First-principles data

Formula, Space group, Case, Method, Remark, Surface energy referenced to the bulk and molecular H2 [J m-2]
hexagonal diamond Sn, P63/mmc, "(0001) surface, 18.9 Å film, hydrogen-capped", PBE+SOC, doubtful: it includes the strain energy of another functional's geometry, 0.403
SnGe2C3, Imm2, "(010) face, 20.0 Å thick hydrogen-passivated film", DFT (PBE), doubtful: it includes the strain energy of another functional's geometry, -0.287
SnGe, R-3m, "(0001) surface, 14.1 Å film, hydrogen-capped", PBE+D3(BJ), doubtful: it includes the strain energy of another functional's geometry, 0.594
3C-SiC, F-43m, "(110) surface, 6.2 Å film, hydrogen-capped", DFT (r2SCAN), -, -0.065
Ge5Si, Imm2, "(010) face, 6.1 Å thick hydrogen-passivated film", PW91, doubtful: it includes the strain energy of another functional's geometry, 0.351
hexagonal-diamond Ge, P63/mmc, "(11-20) surface, 6.0 Å film, hydrogen-capped", DFT (PBEsol), -, 0.360
zinc-blende Si0.5Ge0.5, F-43m, "(110) face, 7.8 Å thick hydrogen-passivated film", revTPSS, doubtful: it includes the strain energy of another functional's geometry, 0.247
Si3Ge2Sn, P3m1, "(11-20) face, 6.0 Å thick hydrogen-passivated film", PET-OMAD-S (machine-learned potential), -, 0.173
Si3GeSn2, P3m1, "(11-20) surface, 8.4 Å film, hydrogen-capped", DFT (PBE), -, 0.150
silicon, -, "(110) face, 7.7 Å thick hydrogen-passivated film", DFT (PBE), doubtful: it includes the strain energy of another functional's geometry, 0.143
ordered Sn0.5Ge0.25Si0.25, R3m, "(11-20) face, 4.2 Å thick hydrogen-passivated film", AM05, doubtful: it includes the strain energy of another functional's geometry, 0.114
C, Fd-3m, "(111) surface, 16.4 Å film, hydrogen-capped", DFT (PBE), -, -1.051
Sn2SiGe3, Imm2, "(100) face, 8.3 Å thick hydrogen-passivated film", PBE+rVV10L, doubtful: it includes the strain energy of another functional's geometry, 0.445
ordered Si0.75Ge0.25, Cc, "(010) face, 6.7 Å thick hydrogen-passivated film", DFT (PBEsol), -, 0.182
ordered Si0.5Ge0.25Sn0.25, P3m1, "(11-20) face, 8.2 Å thick hydrogen-passivated film", MACE-MPA-0 (machine-learned potential), -, 0.175
ordered Ge0.2Si0.8, C2/m, "(001) face, 8.3 Å thick hydrogen-passivated film", PET-OMat-S (machine-learned potential), -, 0.319